interstitial F in amorphous InGaZnO4 (cooled at 270 K/ps), at a site where it rests at charge -1 as a fluoride ion, with F bonded to Ga at 2.02 Å, In at 2.32 Å, Fermi level at the conduction band minimum, against ½F2
functional: DD-PBE0
remark: a learned potential made the glass; not checked against measurements; one site in one model
defect formation energy, q = -1: -3.44 eV